Simulation summary

r²SCAN with half a core hole predicts that an O atom (neighbours Zn at 1.98 Å (which has 4 O), In at 2.12 Å (5 O), In at 2.13 Å (5 O), In at 2.31 Å (6 O)) in amorphous In-Zn oxide (In:Zn = 1:3) (defect-free, quenched sample 2, 1 eV broadening, energy scale calibrated to ZnO's measured peak) (remark: not checked against measurements; a learned potential made the glass) has an oxygen K-edge photoabsorption cross section at peak 1 of 3 of 0.90 Mb, a σ_abs at O K-edge peak 2 of 3 of 1.06 Mb and an O K-edge XAS peak height (absolute cross section, 3rd of 3 peaks) of 0.45 Mb.

LAK with a full core hole on r²SCAN geometries gives an O atom (neighbours Ga at 1.85 Å (which has 4 O), Zn at 2.05 Å (5 O), In at 2.17 Å (5 O), In at 2.42 Å (5 O)) in InGaZnO4 in the amorphous state (defect-free, melt-quenched sample 6, broadened by 1 eV, energy scale aligned to the experimental peak of ZnO) (remark: not checked against measurements; a learned potential made the glass) an oxygen K-edge photoabsorption cross section at peak 1 of 4 of 0.86 Mb, a σ_abs at O K-edge peak 2 of 4 of 0.92 Mb, an O K-edge XAS peak height (absolute cross section, 3rd of 4 peaks) of 0.52 Mb and a σ_peak (O K-edge, peak 4 of 4) of 0.52 Mb.

LAK with a full core hole on r²SCAN geometries predicts that an O atom (neighbours Zn at 1.90 Å (which has 4 O), In at 2.15 Å (5 O), In at 2.17 Å (6 O), In at 2.35 Å (6 O)) in non-crystalline In–Ga–Zn oxide with [In]:[Ga]:[Zn] = 3:1:2 (defect-free, melt-quenched sample 3, broadened by 1 eV, energy scale aligned to the experimental peak of ZnO) (remark: not checked against measurements; a learned potential made the glass) has an oxygen K-edge photoabsorption cross section at peak 1 of 2 of 1.35 Mb and a σ_abs at O K-edge peak 2 of 2 of 0.74 Mb.

LAK with a full core hole on r²SCAN geometries predicts that an O atom (neighbours In at 2.10 Å (which has 5 O), In at 2.25 Å (6 O), In at 2.25 Å (6 O), In at 2.30 Å (6 O)) in In2O3 in the amorphous state (defect-free, melt-quenched sample 1, broadened by 1 eV, energy scale aligned to the experimental peak of ZnO) (remark: not checked against measurements; a learned potential made the glass) has an oxygen K-edge photoabsorption cross section at peak 1 of 2 of 1.04 Mb and a σ_abs at O K-edge peak 2 of 2 of 0.85 Mb.